Calculated properties

[GGA-PBE] BaSi (space group Cmcm), (001) surface, 4.1 Å film: electronic DOS in a window of about ±0.2 eV centered on the Fermi energy = 1.132 states/eV per atom
[GGA-PBE] SiO2 (space group I-4), (110) surface, 18.5 Å film: ionization potential = 7.87 eV [expt.: SiO2 (amorphous): ionisation energy = 9.4 eV]
[rSCAN] Sc5InN6 (space group C2/m): electron effective mass m* = 0.31 m0
[revPBE] TaAsCl (space group R3m): theoretical band gap = 0.00 eV
[r²SCAN] Mg2Pb, (110) film, about 10 Å thick (remark: doubtful: so small a gap may close between the k-points): theoretical band gap = 0.05 eV
[GGA-PBEsol] beta-Sn (space group I41/amd), (110) surface, 6.2 Å film: surface formation energy = 0.73 J/m^2 [expt.: Sn (I41/amd): mean surface energy = 0.685 J/m² (at the melting point)]
[rVV10] TaSnTe4 (space group P2/m): cell volume per atom = 31.9 Å³/atom
[GGA-PBE] RuIr (space group P-6m2), (11-20) surface, 9.5 Å film (remark: doubtful: it includes the strain energy of another functional's geometry): surface formation energy = 3.38 J/m^2